We ran DFT-r2SCAN on O at the asymmetric 35.4° grain boundary (1 -4 1)/(-11 -4 5) (Σ27) in bcc Mo (lowest arrangement found, 1.58 solute atoms per nm²) (remark: the solute changed the boundary's structure) and found that its closest O-Mo approach is 2.03 angstrom, its average Bader partial charge on solute oxygen atoms is -1.19 e and its average volume of Voronoi cells centered on O solute atoms is 12.2 Å³.